HSE06 ΔSCF on r²SCAN+rVV10 geometries predicts that a surface Ti atom (bonded to 6 O; 1.5 Å below the adsorbate-free surface's top heavy atom) beside intact adsorbed Hf(NMe2)4 on TiO₂(001) (anatase, hydroxylated, terminal OH at 4.7 nm⁻²) (coverage 0.78 × 10¹⁴ cm⁻²) (remark: its lab check passed, but had no case like this; the real surface's full reconstruction is left out; at best metastable, as a reacted form is lower; less sure, as electrons probably drifted into a level that the hole pulls down; less sure for a transition metal in a compound) has a titanium 2p3/2 core-electron binding energy shift (ΔCEBE) from the same level in the substrate of -0.19 eV.
RPBE ΔSCF on r²SCAN+rVV10 geometries predicts that a surface Ti atom (bonded to H and 8 Si, and to Si of the adsorbate; 0.1 Å below the adsorbate-free surface's top heavy atom) beside intact adsorbed SiH2(NHtBu)2 on clean C54 TiSi₂(001) surface (coverage 0.64 × 10¹⁴ cm⁻²) (remark: its lab check passed, but had no case like this; the thin slab distorts; the surface is metastable, as it has a lower form; at best metastable, as a reacted form is lower) has a titanium 2p3/2 core-electron binding energy shift (ΔCEBE) from the same level in the substrate of 0.38 eV.
r²SCAN ΔSCF on r²SCAN+rVV10 geometries gives a surface Ti atom (bonded to 5 N, and to C of the adsorbate; 0.1 Å above the adsorbate-free surface's top heavy atom; one of 2 alike) beside the adsorbed product of the step AlMe2* → AlMe* + Me* (earlier: AlMe3 monomer dissociates at its bond to Me) on clean TiN(100) (coverage 0.86 × 10¹⁴ cm⁻²) (remark: its lab check passed, but had no case like this; the program warned about the relaxation's electronic state; the product may have lower forms) a titanium 2p3/2 core-electron binding energy shift (ΔCEBE) from the same level in the substrate of 0.42 eV, a Ti 2p3/2 initial-state shift vs. the substrate line of 0.33 eV and a core-hole screening contribution to the Ti 2p3/2 BE shift relative to the substrate signal of 0.09 eV.